SrBi3 (Pm-3m, #221) by PBEsol + SOC → plasma energy 5.2 eV, root mean square Fermi speed 0.78 ×10⁶ m/s, states of both spins at Fermi level 0.52 per eV per atom, electron phonon coupling lambda 1.02, transport electron phonon coupling 1.05, phonon energy below which half of the transport coupling lies 5.4 meV
MnPtAl (P63/mmc, #194) by PBEsol → plasma energy (carriers by spin, majority) 4.0 eV, states at Fermi level (carriers by spin, majority) 0.20 per eV per atom, electron phonon coupling lambda (carriers by spin, majority) 0.23, transport electron phonon coupling (carriers by spin, majority) 0.24, plasma energy (carriers by spin, minority) 3.7 eV, states at Fermi level (carriers by spin, minority) 0.37 per eV per atom
Y2Sn5 (Pmmn) by r2SCAN → plasma energy 4.6 eV, root mean square Fermi speed 0.72 ×10⁶ m/s, states of both spins at Fermi level 0.40 per eV per atom, electron phonon coupling lambda 0.43, transport electron phonon coupling 0.46, phonon energy below which half of the transport coupling lies 13 meV
Fe3Ga2 (R-3m, #166) by PBEsol → plasma energy (carriers by spin, majority) 2.3 eV, states at Fermi level (carriers by spin, majority) 0.16 per eV per atom, electron phonon coupling lambda (carriers by spin, majority) 0.16, transport electron phonon coupling (carriers by spin, majority) 0.17, plasma energy (carriers by spin, minority) 1.6 eV, states at Fermi level (carriers by spin, minority) 0.41 per eV per atom
TiPt5Ga (P4/mmm) by PBEsol + SOC → plasma energy 3.6 eV, root mean square Fermi speed 0.45 ×10⁶ m/s, states of both spins at Fermi level 0.39 per eV per atom, electron phonon coupling lambda 0.18, transport electron phonon coupling 0.19, phonon energy below which half of the transport coupling lies 13 meV
LaRh6Ge4 (P-6m2) by r2SCAN → plasma energy 3.1 eV, root mean square Fermi speed 0.41 ×10⁶ m/s, coupling weighted logarithmic mean phonon energy 17 meV, coupling weighted root mean square phonon energy 19 meV, lambda times mean square phonon energy 94 meV², phonon energy below which half of lambda lies 18 meV
Al5Ge (Cmmm) by r2SCAN → plasma energy 10.9 eV, root mean square Fermi speed 1.41 ×10⁶ m/s, coupling weighted logarithmic mean phonon energy 16 meV, coupling weighted root mean square phonon energy 22 meV, lambda times mean square phonon energy 340 meV², phonon energy below which half of lambda lies 16 meV
Y3Ir2In3 (P-62m) by r2SCAN → plasma energy 3.9 eV, root mean square Fermi speed 0.48 ×10⁶ m/s, coupling weighted logarithmic mean phonon energy 8.4 meV, coupling weighted root mean square phonon energy 11 meV, lambda times mean square phonon energy 79 meV², phonon energy below which half of lambda lies 9.0 meV
ThRhSi3 (I4mm) by r2SCAN → plasma energy (a) 4.5 eV, plasma energy (c) 2.8 eV
NiCuAuZn (Pmmm, #47) by PBEsol + SOC → plasma energy (a) 5.7 eV, plasma energy (b) 5.3 eV, plasma energy (c) 3.8 eV
WPt (Pmma, #51) by r2SCAN → plasma energy 5.2 eV, root mean square Fermi speed 0.52 ×10⁶ m/s, states of both spins at Fermi level 0.59 per eV per atom, electron phonon coupling lambda 0.34, transport electron phonon coupling 0.40, phonon energy below which half of the transport coupling lies 17 meV
ZrI3 (P63/mcm, #193) by PBEsol + SOC → plasma energy 2.2 eV, root mean square Fermi speed 0.37 ×10⁶ m/s, coupling weighted logarithmic mean phonon energy 6.7 meV, coupling weighted root mean square phonon energy 8.9 meV, lambda times mean square phonon energy 35 meV², phonon energy below which half of lambda lies 6.6 meV
ScNi4Cd (F-43m) by r2SCAN → plasma energy 3.8 eV, root mean square Fermi speed 0.35 ×10⁶ m/s, coupling weighted logarithmic mean phonon energy 19 meV, coupling weighted root mean square phonon energy 21 meV, lambda times mean square phonon energy 65 meV², phonon energy below which half of lambda lies 18 meV
BaMg2GaSi (I4mm, #107) by r2SCAN → plasma energy (a) 4.0 eV, plasma energy (c) 2.8 eV
Cu4Si (I4/m, #87) by r2SCAN → plasma energy (a) 7.7 eV, plasma energy (c) 7.3 eV
Sr2PdPt3Al4 (P-4m2, #115) by r2SCAN → plasma energy 4.6 eV, root mean square Fermi speed 0.58 ×10⁶ m/s, states of both spins at Fermi level 0.46 per eV per atom, electron phonon coupling lambda 0.44, transport electron phonon coupling 0.43, phonon energy below which half of the transport coupling lies 9.7 meV